| Compound | Case | Method | Remark | Bader charge of the reacting Cl atom at the transition state [e] |
|---|---|---|---|---|
| bare Mo(110) | reaction MoO2Cl2 → MoO2Cl* + Cl* at a full inhibitor layer of acetylacetone (enol) (bound by Hacac → C5H7O2* + ½ H2; 3.3 per nm²), 1.54 nm² cell | r2SCAN+rVV10 | an unconfirmed saddle | -0.60 |